Compound & Symmetry & Functional & Mean atomic volume [Å³/atom] \\
\hline
In2SeS2 & I4_1md, tetragonal & r2SCAN+rVV10 & 30.2 \\
Zn3Si8N10 & P21/m & r²SCAN & 12.8 \\